Computed values

We ran r²SCAN on Pd₃(AsO₄)₂ (#2) and found that its ratio of bulk to shear moduli (K/G) is 1.81, its longitudinal speed of sound is 3.93 km s⁻¹, its transverse speed of sound is 2.22 km s⁻¹, its Debye-averaged speed of sound is 2.46 km s⁻¹, its ΘD is 303 K and its minimum lattice thermal conductivity κ_min is 0.79 W/m-K.